intermetallic Al3Sc (space group Pm-3m, No. 221) (L1₂ structure, uniaxial deformation normal to (110) with the transverse lattice parameters held fixed) was studied in r2SCAN, where its small-strain constrained modulus equals 209 GPa. Within r2SCAN, RuSi (ruthenium silicide) (space group Pm-3m, No. 221) (strained along the (110) plane normal, no lateral cell relaxation) is found to have a small-strain constrained modulus of 419 GPa. CoAl (space group Pm-3m) (in uniaxial strain normal to (100), lateral lattice held) was studied in r2SCAN, where its small-strain constrained modulus equals 348 GPa.